First-principles data

When Sc4CuAuC2 in P-6m2 is calculated with r2SCAN meta-GGA, the permittivity at 633 nm (ε1) is 15 and the permittivity at 633 nm (ε2) is 19.